First-principles data

With DFT-PBEsol, we obtain for NiNbSi(110) surface in F-43m, #216 (6.0 Å slab) a surface energy of 2.12 J/m2. Calculations on the (101) facet of rutile (titanium dioxide) (9.9 Å slab) with AM05 (remark: doubtful: it includes the strain energy of another functional's geometry) yield a surface energy of 1.04 J/m2. In experiments on TiO2 (rutile, P42/mnm), the mean surface energy is 2.2 J/m² (calorimetry). Calculations on Zr3CN(0001) surface in R-3, #148 (21.1 Å slab) with DFT-PBEsol yield a surface energy of 2.98 J/m2. Calculations on MoTaCN(11-20) surface in P3m1, #156 (8.8 Å slab) with revPBE (remark: doubtful: it includes the strain energy of another functional's geometry) yield a surface energy of 2.30 J/m2. With EAM (force field), we obtain for NiPtFe2(110) surface in Pmmm, #47 (6.3 Å slab) a surface energy of 2.13 J/m2. With PET-OMat-S (machine-learned potential), we obtain for ordered GaP0.5As0.5(100) surface in P-4m2, #115 (13.7 Å slab) a surface energy of 0.62 J/m2. Calculations on ordered Cd0.2Zn0.8Se(100) surface in I-4m2, #119 (6.1 Å slab) with DFT-PBEsol yield a surface energy of 0.42 J/m2. With DFT-r2SCAN, we obtain for AgBaAs(11-20) surface in P63/mmc, #194 (4.6 Å slab) a surface energy of 0.73 J/m2. With DFT-PBEsol, we obtain for InNi2Sc2(100) surface in P4/mbm, #127 (10.6 Å slab) a surface energy of 1.63 J/m2. With DFT-PBEsol, we obtain for the (110) surface of Ni in Fm-3m (11.0 Å film) a surface energy of 2.71 J/m2. Measurements on Ni (Fm-3m) find a mean surface energy of 2.28 J/m² (crystal-vapor). With PW91, we obtain for Pb3Se2Te(100) surface in Immm, #71 (8.9 Å slab) (remark: doubtful: it includes the strain energy of another functional's geometry) a surface energy of 0.29 J/m2. With DFT-PBE, we obtain for ordered Sn0.5Si0.5O2(010) surface in Cmmm, #65 (6.5 Å slab) a surface energy of 0.88 J/m2. With DFT-PBEsol, we obtain for vanadium digermanide(0001) surface in P6222, #180 (4.4 Å slab) a surface energy of 1.69 J/m2. Calculations on NbTi5N6(100) surface in C2/m, #12 (4.5 Å slab) with DFT-PBE (remark: doubtful: it includes the strain energy of another functional's geometry) yield a surface energy of 2.83 J/m2. With ADP (force field), we obtain for niobium(111) surface (3.8 Å slab) a surface energy of 1.99 J/m2. In experiments on Nb (Im-3m), the mean surface energy is 2.1 J/m² (high temperature, near melting point). Calculations on B2 nickel monoaluminide(110) surface (14.2 Å slab) with EAM (force field) yield a surface energy of 1.89 J/m2.